In₂Al₄P₃As₃ (No. 8); PET-OMat-S (machine-learned potential); polycrystalline longitudinal sound velocity 5.521 km/s; aggregate shear-wave velocity V_S 3.115 km/s; Debye characteristic temperature from elastic data 358.0 K
Ca4Sb2Se (P-6m2), (11-20) surface, 5.0 Å film; PBEsol; ionization potential 3.1 eV
WPI (No. 186), 2D slab, 3L; LDA; DOS within ~0.2 eV of E_F 0.379 states/eV per atom
InAl₃AsSb₃ (No. 160); PBEsol (remark: doubtful); mean clamped-ion dielectric constant 12.86; mean long-wavelength refractive index 3.586
HfRu2IrO8 (Pmmm), neutral O vacancy (next to 1 Hf and 2 Ru), 24-atom cell, from the pure elements; PBE; formation enthalpy 3.7 eV
(10-10) epsilon-TaN surface (No. 189), film thickness 16.3 Å; LDA; WF 4.6 eV [measured: TaN (phase not stated): work function = 4.3 eV (film, approximate, gate metal)]
HgTe, (110) film, about 14 Å thick, with S for the outermost Te; PBE; ionization potential 5.2 eV
FeCoC2O6 (R-3); LDA; largest local spin magnetic moment μ_spin 3.630 μ_B
WSSe, 2D slab; r2SCAN (remark: doubtful); CBM depth below vacuum 4.2 eV
LuCeMgGe₂ (No. 65); SevenNet-0 (machine-learned potential); formation energy -0.7 eV/atom
Al₂NiCo (No. 4); PBEsol; DOS within ~0.2 eV of E_F 0.776 states/eV per atom
(11-20) ZnMgSSe surface (No. 156), film thickness 8.0 Å; PBEsol; calculated E_gap 2.6 eV
(110) GeSe₂ surface (No. 205), film thickness 4.8 Å; PBEsol; CBM depth below vacuum 4.2 eV
WC-type NbN, substitutional O on the N site (O_N), substitution level 1/18; PBEsol; DOS within ~0.4 eV of E_F 0.099 states/eV per atom
Au₂PTe₃I₂ (No. 6); LDA (remark: doubtful: it includes the strain energy of another functional's geometry); enthalpy of mixing ΔH_mix from the Pmma end members AuTe₂I and AuP₂I 17.45 meV atom⁻¹
(001) Ru₃Mn₂ surface (No. 71), film thickness 6.6 Å; PBE (remark: not the ground state); WF 4.3 eV